First-principles data

Within harmonic transition-state theory on RPBE//rev-vdW-DF2, the reaction Ru(EtCp)(dmpd)* + H* → Ru(EtCp)* + Hdmpd* on Ru(10-11) (Hdmpd: 2,4-dimethyl-1,3-pentadiene, dmpd: 2,4-dimethylpentadienyl) (remark: the path may rise further; only an estimate, as no saddle converged) is found to have a log10 of the forward rate constant in s⁻¹ (200 °C, per site at unit coverages) of 2.9, a log10 of the forward rate constant in s⁻¹ (300 °C, per site at unit coverages) of 4.6, a log10 of the forward rate constant in s⁻¹ (400 °C, per site at unit coverages) of 5.8 and a log10 of the backward rate constant in s⁻¹ (300 °C, per site at unit coverages) of -18.5. C2H4* → CH2CH* + H* on Rh(111) precovered with 4.0 C/nm² (surface cell area 1.01 nm²) was studied in rev-vdW-DF2 (remark: not checked against measurements), where its reaction energy (each species adsorbed separately) equals 0.15 eV.